According to r2SCAN+rVV10, the reaction [C5H7O2]* + Zr(NMe2)4 → NMe2* + [C5H7O2]Zr(NMe2)3* (Zr(NMe2)4 = tetrakis(dimethylamido)zirconium) at a full inhibitor layer of acetylacetone (enol) (bound by Hacac → C5H7O2* + ½ H2; 3.4 per nm²), less one molecule per cell, on clean (100)-oriented TiN surface (A = 1.78 nm² per cell) has a Bader atomic charge of the Ti atom taking part in the reaction, at the transition state of 2.00 e, a Bader atomic charge of the O atom taking part in the reaction, at the transition state of -1.27 e, a Bader atomic charge of the Zr atom taking part in the reaction, at the transition state of 2.45 e and a Bader atomic charge of the N atom taking part in the reaction, at the transition state of -1.19 e.